DFT results

Within r2SCAN, a (10-10) film of Pd4Cu3Ga2 (about 7 Å thick (on the ordered crystal's own axes), with Ag for the outermost Cu) is found to have a near-Fermi-level density of states (DOS, window half-width ≈ 0.2 eV) of 0.369 states/eV per atom.
Within optB88-vdW, the (110) facet of Ti$_{3}$Se$_{4}$ (#12) (10.0 Å thick film) is found to have a near-Fermi-level density of states (DOS, window half-width ≈ 0.2 eV) of 0.719 states/eV per atom.
The (010) facet of RuLaSi$_{2}$ (#11) (10.2 Å thick film) was studied in vdW-DF2, where its near-Fermi-level density of states (DOS, window half-width ≈ 0.2 eV) equals 0.543 states/eV per atom.
Within HSE06, the (110) surface of Hf2Ru (P4/mmm) (6.8 Å film) is found to have a near-Fermi-level density of states (DOS, window half-width ≈ 0.2 eV) of 0.572 states/eV per atom.
The (010) facet of gadolinium monosilicide (GdSi) (#62) (5.8 Å thick film) was studied in PBEsol+SOC, where its near-Fermi-level density of states (DOS, window half-width ≈ 0.2 eV) equals 1.337 states/eV per atom, its maximum atom-resolved spin moment equals 6.887 μ_B and its maximum absolute site-resolved orbital moment m$_{orb}$ equals 0.136 μ_B.
Within HSE06, Pd$_{2}$CaGeSi (#107) is found to have a near-Fermi-level density of states (DOS, window half-width ≈ 0.2 eV) of 0.418 states/eV per atom.
A film, in (001) orientation, of PtCo (ca. 7 Å thick, outermost platinum exchanged for nickel) was studied in r2SCAN, where its near-Fermi-level density of states (DOS, window half-width ≈ 0.2 eV) equals 1.460 states/eV per atom, its degree of spin polarisation around E$_{F}$ equals -82.12 % and its maximum atom-resolved spin moment equals 1.955 μ_B.
Within PBEsol, the (010) surface of V4NiGa (Cmmm) (12.4 Å film) is found to have a near-Fermi-level density of states (DOS, window half-width ≈ 0.2 eV) of 1.159 states/eV per atom.